With r²SCAN+rVV10, we obtain for tetragonal CsGaSnTe4 in P4/n, no. 85 a V/N of 40.6 Å³/atom.

Calculations on cubic HgSe2 in Pa-3, no. 205 with r²SCAN+rVV10 yield a V/N of 25.4 Å³/atom.

Calculations on rhombohedral In2Sb4Te in R-3m, no. 166 with r²SCAN yield a V/N of 30.8 Å³/atom.

Calculations on rhombohedral Mg4NiO5 in R-3m, no. 166 with r²SCAN+U yield a V/N of 9.3 Å³/atom.

With r²SCAN, we obtain for Fe5Ni4Al in P4/m a V/N of 11.5 Å³/atom.

With r²SCAN+rVV10, we obtain for tetragonal Ru2NbIn in P4/mmm, no. 123 a V/N of 16.0 Å³/atom.

Calculations on tetragonal ZnGeTeO6 in P42nm, no. 102 with r²SCAN yield a V/N of 10.4 Å³/atom.

Calculations on hexagonal RbB4N4 in P-6m2, no. 187 with r²SCAN+rVV10 yield a V/N of 18.1 Å³/atom.

With r²SCAN, we obtain for cubic K4Ni3Si12P8 in Pm-3n, no. 223 a V/N of 18.6 Å³/atom.

With r²SCAN+U, we obtain for tetragonal CdMnO2 in I-42d, no. 122 a V/N of 14.7 Å³/atom.

With r²SCAN+rVV10, we obtain for orthorhombic CdGeAs2 (cadmium germanium diarsenide) in Pna21, no. 33 a V/N of 24.9 Å³/atom.

Calculations on (PH4)Cl·3HF in P1 with r²SCAN+rVV10 yield a V/N of 11.0 Å³/atom.